{"compound": "stishovite (silica)", "system": "neutral F interstitial defect (F_i), 24-atom host supercell, Si-rich regime", "method": "SevenNet-l3i5 (machine-learned potential)", "energy of formation [eV]": 4.29}
{"compound": "RuPdGe2(010) surface", "space_group": "Pmn21, #31", "system": "t_film = 11.6 Å", "method": "r2SCAN meta-GGA", "E_surf [J m⁻²]": 2.12}
{"compound": "HgMg2SeTe2(100) surface", "space_group": "Imm2, #44", "system": "t_film = 6.7 Å", "method": "HSE06@PBE", "conduction band minimum below the vacuum level [eV]": 3.52}
{"compound": "Zr2Au", "space_group": "I4/mmm, #139", "method": "WC", "Fermi velocity averaged over the Fermi surface [10⁵ m/s]": 4.202}